defect chalcopyrite ZnGa2Te4, (103) surface
functional: r2SCAN+rVV10
surface energy: 0.53 J/m²

Hf2Mo3Si (space group P63/mmc, hexagonal), (10-13) surface
functional: DFT-r2SCAN
surface energy: 2.58 J/m²

Ti2Pt2AlSb (space group I-42d, tetragonal), (110) surface
functional: DFT-PBEsol
surface energy: 1.90 J/m²

HfTi2O6 (space group Pbcn, orthorhombic), (011) surface
functional: DFT-r2SCAN
surface energy: 1.21 J/m²

MnRhZr2Te2 (space group P-4m2, tetragonal), (112) surface, non-spin-polarized
functional: r2SCAN+rVV10
surface energy: 1.62 J/m²

PtCu4 (space group I4/m, tetragonal), (110) surface
functional: DFT-r2SCAN
surface energy: 1.78 J/m²

RuPo2 (space group Pnnm, orthorhombic), (101) surface
functional: DFT-r2SCAN
surface energy: 0.60 J/m²

InAl3As4 (space group I-42m, tetragonal), (105) surface
functional: r2SCAN+rVV10
remark: may be polar
surface energy: 1.05 J/m²

Rh3InBi2 (space group P63/mcm, hexagonal), (10-11) surface
functional: r2SCAN+rVV10
surface energy: 1.06 J/m²

ZnAs2 (space group Pna21, orthorhombic), (201) surface
functional: DFT-r2SCAN
surface energy: 0.60 J/m²

Tl2SnSe2 (space group R-3m, rhombohedral), (0001) surface
functional: r2SCAN+rVV10
surface energy: 0.23 J/m²

CaLu2O4 (space group Fd-3m, cubic), (111) surface
functional: DFT-r2SCAN
surface energy: 1.69 J/m²